Calculated properties

bare Ru(0001), reaction Al(iBu)3 → C12H26Al* + H* (by C-H scission; Al(iBu)3 = triisobutylaluminium) at a full inhibitor layer of butanethiol (bound by BuSH → C4H9S* + ½ H2; 5.7 per nm²), less one molecule per cell,, 1.57 nm² cell / r2SCAN+rVV10 (remark: not checked against measurements; an unconfirmed saddle) / apparent activation energy relative to the separated reactants: 0.09 eV / ΔE‡ (from the adsorbed state): 0.88 eV / TS energy on the inhibited surface relative to that on the uninhibited surface, each at its best site: 2.84 eV
amorphous SiO2 surface with an OH density of 4.1 nm⁻², reaction O-[C5H10F3Si]* + MoCl5 → O-MoCl4* + [C5H10F3Si]Cl at a full inhibitor layer of (dimethylamino)dimethyl(3,3,3-trifluoropropyl)silane (bound by SiMe2(C2H4CF3)(NMe2) + H* → SiC5H10F3* + C2H7N; 2.1 per nm²), less one molecule per cell,, A = 1.45 nm² per cell / rev-vdW-DF2//r2SCAN+rVV10 (remark: not checked against measurements; one patch of a glass that a learned potential made; the slab has a lower form) / apparent activation energy relative to the separated reactants: 1.49 eV / ΔE‡ (from the adsorbed state): 2.20 eV / ΔE_rxn (separated reactants → adsorbed products): 0.38 eV / reaction energy from the separated reactants to the separated products: 0.09 eV